{"compound": "Ta₂Sn", "space_group": "I4/mmm", "method": "SOGGA", "ΔE_f [eV per atom]": -0.1}
{"compound": "Cs₄AuCl₃", "space_group": "Pm3̄m", "method": "BEEF-vdW", "ΔE_f [eV per atom]": -1.7}
{"compound": "KAuCl2", "space_group": "P63/mmc", "method": "MS0", "ΔE_f [eV per atom]": -1.1}
{"compound": "Hf₂SnSe₄Te₂", "space_group": "C2/m", "method": "rVV10", "ΔE_f [eV per atom]": -0.8}
{"compound": "TiVInC", "space_group": "P6̄m2", "method": "vdW-DF3-opt2", "ΔE_f [eV per atom]": -0.6}
{"compound": "Sc₄O₄I₃Br", "space_group": "Cm", "method": "DFT (LDA)", "remark": "doubtful: it includes the strain energy of another functional's geometry", "ΔE_f [eV per atom]": -3.0}
{"compound": "LaCuSe2", "space_group": "Pmma", "method": "MACE-MPA-0 (machine-learned potential)", "ΔE_f [eV per atom]": -1.2}
{"compound": "LaN", "space_group": "P6₃/mmc", "lab value": "LaN (Fm-3m): formation enthalpy -303 kJ/mol (298 K)", "method": "RPA@r2SCAN", "ΔE_f [eV per atom]": -1.3}
{"compound": "Ti₃NbCN₃", "space_group": "R3m", "method": "DFT-r2SCAN", "ΔE_f [eV per atom]": -1.6}
{"compound": "Sc₆SiGeC₂", "space_group": "Fm3̄m", "method": "SevenNet-0 (machine-learned potential)", "ΔE_f [eV per atom]": -0.8}
{"compound": "SrCaTi₂SnO₈", "space_group": "Cm", "method": "MACE-MPA-0 (machine-learned potential)", "ΔE_f [eV per atom]": -2.9}
{"compound": "RbIrSe₂", "space_group": "P3̄m1", "method": "DFT (LDA)", "ΔE_f [eV per atom]": -0.6}
{"compound": "Tl₂PtBr₄Cl₂", "space_group": "I4/mmm", "method": "PET-OMAD-S (machine-learned potential)", "ΔE_f [eV per atom]": -0.7}
{"compound": "CdHgS₂", "space_group": "Pmc2₁", "method": "r2SCAN+D3(BJ)-ATM", "ΔE_f [eV per atom]": -0.6}
{"compound": "Ca2HgNP", "space_group": "P4/mmm", "method": "DFT-r2SCAN", "ΔE_f [eV per atom]": -0.7}
{"compound": "Ba4ZnCd", "space_group": "Cmmm", "method": "vdW-DF-C09", "remark": "doubtful: it relaxed to a cell whose proportions differ from the given one's by over 8%", "ΔE_f [eV per atom]": -0.1}